Calculated properties

α-cristobalite SiO₂(101) with 4.9 single Si-OH groups per nm², reaction O-Ni(acac)* + H2O → O-Ni(OH)* + Hacac (co-reactant's ligand exchange; following O-H* + Ni(acac)2 → O-Ni(acac)* + Hacac; the grafted Ni is bonded to one O and one OH of the surface), 1.63 nm² surface cell
functional: transition-state theory on rev-vdW-DF2//r²SCAN+rVV10
remark: r2SCAN+rVV10 missed its lab check on barriers; the products lie above the transition state; the saddle may be that of another motion
log10 of the surface reaction rate constant in s⁻¹, starting from the adsorbed state, at 300 °C: -1.0
log10 of the surface reaction rate constant in s⁻¹, starting from the adsorbed state, at 400 °C: 1.1

β-Si₃N₄(0001) (NH₂: 6.0 nm⁻², NH: 6.0 nm⁻²), etch step (*N)2(*NH)SiF + HCl(g) + NH3(g) → (*N)2SiClF···*NH2 + NH3(g) (HCl adding across the Si-N back bond (to *NH), with NH3 as the proton's relay), 1.50 nm² surface cell
functional: transition-state theory on rev-vdW-DF2//r²SCAN+rVV10
remark: r2SCAN+rVV10 missed its lab check on barriers; a higher saddle may lie on the way; a proton is already shared or passed in the adsorbed state; the saddle covers only a later part of the step
log10 k (k in s⁻¹, reaction from the adsorbed state, 25 °C): -32.7
log10 k (k in s⁻¹, reaction from the adsorbed state, 250 °C): -13.3
log10 k (k in s⁻¹, reaction from the adsorbed state, 600 °C): -2.9